When orthorhombic Ca₂Ge(001) covered by orthorhombic ZrSi₂(001) is calculated with r2SCAN+rVV10, the shortest distance across the interface is 2.60 Å and the interface dipole Δ is 1.82 eV. When cubic LiBr(100) covered by cubic Cu(100) is calculated with r2SCAN+rVV10, the shortest distance across the interface is 2.80 Å and the interface dipole Δ is 0.688 eV.